At the r2SCAN+SOC level, InSc$_{2}$S in R3m shows a calculated energy gap of 0.00 eV. According to r2SCAN+SOC, AlCu$_{2}$Ta(110) in P4mm (slab thickness = 4.0 Å) has a WF of 4.39 eV. At the HSE06 level, the neutral Pd self-interstitial (Pd$_\text{i}$) in PdLi$_{2}$TeO$_{6}$ in R3 (supercell size: 40 atoms, reference: pure elements) shows a defect formation enthalpy ΔH$_{f}$ of 3.89 eV. At the optB88-vdW level, the (010) surface of Ca3Pt4Si2 in C2/m (8.5 Å film) shows a WF of 3.87 eV. According to PBEsol, a neutral As vacancy (VAs) (site 1 of 3) in Ga$_{7}$As$_{5}$Sb$_{2}$ in Imm2 (supercell of 28 atoms) (remark: doubtful) has a net spin magnetic moment per cell of 0.198 Bohr magnetons and a largest atomic spin magnetic moment of 0.022 Bohr magnetons. At the vdW-DF3-opt2 level, the (100) surface of La2Sc2BiSb in I4mm (6.8 Å film) (remark: doubtful: it includes the strain energy of another functional's geometry) shows a surface energy γ of 1.11 J m⁻². At the PET-MAD-S 1.6 (machine-learned potential) level, Pd$_{3}$PtP in C2/m shows a modulus of rigidity (Hill average) of 43.15 GPa, a VRH Young's modulus of 118.9 GPa, a Poisson's ratio (Voigt–Reuss–Hill average) of 0.378, a longitudinal sound speed in the polycrystalline material of 4.294 km s⁻¹, a transverse acoustic velocity v$_{T}$ in polycrystalline form of 1.902 km s⁻¹ and a θ$_{D}$ from the mean sound velocity of 258.1 K. At the r²SCAN level, a (010)-oriented film of In$_{3}$ZrHf$_{2}$ (thickness ≈ 13 Å, indexed as {110} in the underlying tetragonal cell, Sn substituted for the outermost In) shows a WF of 3.71 eV. At the PET-OMAD-S (machine-learned potential) level, a Ca-on-Sn substitution (CaSn) in SnTi$_{2}$ in P6$_{3}$/mmc (on 1 of 12 sublattice sites) shows a substitutional energy of 3.67 eV. According to GAM, Si substituting for Sb in CdSb2 in I4122 (1 in 16) (remark: doubtful: it includes the strain energy of another functional's geometry) has a substitutional energy of 1.42 eV. At the r²SCAN level, a neutral Se vacancy (site 5 of 5) in MgZn7SSe7 in Cm (32-atom cell) shows an average outward breathing displacement of the defect's nearest neighbours of -0.270 angstrom and a largest host-atom relaxation distance of 0.708 angstrom. At the HISS level, NiTaSi(10$\bar{1}$0) in P$\bar{6}$2m (slab thickness = 5.3 Å) (remark: doubtful: it includes the strain energy of another functional's geometry) shows a surface energy γ of 3.19 J m⁻².